First-principles data

SrCa4Ag5 in P4/mmm, +1% biaxial strain in the (001) plane, other dimensions held by r2SCAN meta-GGA => energy relative to the unstrained cell 1.524 meV/atom, mean in-plane stress, positive in tension 0.887 GPa